Computed values

formula; space group; system; method; minimum center-to-center spacing of two waveguides at a wavelength of 1310 nm [nm]
YSb3S6; Pmn21; gap: HSE06, wavelength: 1310, height: 262; MPB, on r²SCAN with the gap of HSE06; 878
MgSb2Se2S2; Pnma; -; MPB, on r²SCAN with the gap of HSE06; 895